Simulation summary

Within a mean-field microkinetic model on rev-vdW-DF2 (worse than guessing on published processes), thermal ALD of Cu on Cu(111) from [CuI]3, then Zn(C2H5)2 (doses: 10 Pa for 2 s then 100 Pa for 10 s, with 5 s purges) (remark: this model missed its lab check; growth may be false or begin too cold, as the functionals may put it too far downhill; unlimited, CVD-like growth from an endless supply of gas) is found to have a net Cu atom uptake per ALD cycle at 400 °C of 7.7 atoms/nm².